Simulation summary

| Formula | Symmetry | Case | Theory | Remark | (+/0) charge transition level above the VBM [eV] | (+/0) charge transition level below the CBM [eV] |
|---|---|---|---|---|---|---|
| palladium(II) selenite | C2/m, No. 12 | point defect Liᵢ | DFT-HSE06 | further charges may be stable | 1.85 | 0.34 |